{"formula": "In_Si near the HfO2/Si(001) interface", "case": "d = 3.0 Å into Si, interface 1: upper Si(001)/HfO2", "xc": "HISS", "remark": "one site in one model; the same calculation in HSE06 missed its lab check", "E(+1/0) − E_V, with E_V of Si [eV]": 0.05, "E(0/-1) − E_V, with E_V of Si [eV]": 0.43}
{"formula": "O vacancy with added H near the interface of HfO2/SiO2 on Si(001) (model 2)", "case": "0.8 Å into amorphous SiO2 from interface 1, the upper Si(001) face against SiO2", "xc": "TASK", "remark": "one site in one model; the passivant doesn't stay bonded at the defect; its depth differs with its charge; the same calculation in HSE06 missed its lab check", "E(+1/-1) − E_V, with E_V of Si [eV]": 0.41}